Calculated properties

Calculations on BiPdS (P213) with hybrid DFT (HSE06) yield a calculated band gap including spin-orbit coupling of 0.00 eV. With DFT (r2SCAN), we obtain for La2Pd4Sn3Sb (P-4m2) a calculated band gap including spin-orbit coupling of 0.00 eV. Calculations on PtCu2Te6 (P-31m, No. 162) with hybrid DFT (HSE06) yield a calculated band gap including spin-orbit coupling of 0.00 eV. Calculations on Pd2HfMg2 (Cmmm, No. 65) with DFT (r2SCAN) yield a calculated band gap including spin-orbit coupling of 0.00 eV. Calculations on Ag6Te2Se (C2/m, No. 12) with hybrid DFT (HSE06) yield a calculated band gap including spin-orbit coupling of 0.00 eV. Calculations on Mo4V3Ta2 (C2/m, No. 12) with DFT (r2SCAN) yield a calculated band gap including spin-orbit coupling of 0.00 eV. With hybrid DFT (HSE06), we obtain for Sn5Se7 (C2/m, No. 12) a calculated band gap including spin-orbit coupling of 0.00 eV. Calculations on PtRh6Co (P4/mmm, No. 123) with DFT (r2SCAN) yield a calculated band gap including spin-orbit coupling of 0.00 eV. With DFT (r2SCAN), we obtain for NiRh3Ir (P-1) a calculated band gap including spin-orbit coupling of 0.00 eV. Calculations on AuFe2Sc5 (I4/mcm, No. 140) with DFT (r2SCAN) yield a calculated band gap including spin-orbit coupling of 0.00 eV. With r2SCAN+U, we obtain for NpCrAgO6 (P-31c, No. 163) a calculated band gap including spin-orbit coupling of 0.00 eV. With DFT (r2SCAN), we obtain for SnNi3La4 (Pmm2, No. 25) a calculated band gap including spin-orbit coupling of 0.00 eV. With r2SCAN+rVV10, we obtain for In4SbTe3 (I4/mmm, No. 139) a calculated band gap including spin-orbit coupling of 0.00 eV. With DFT (r2SCAN), we obtain for Ru5Hf4Mg (P4/mmm, No. 123) a calculated band gap including spin-orbit coupling of 0.00 eV. Calculations on MnAu12Al6 (R-3) with DFT (r2SCAN) yield a calculated band gap including spin-orbit coupling of 0.00 eV. With DFT (r2SCAN), we obtain for Au4Th (C2/m, No. 12) a calculated band gap including spin-orbit coupling of 0.00 eV.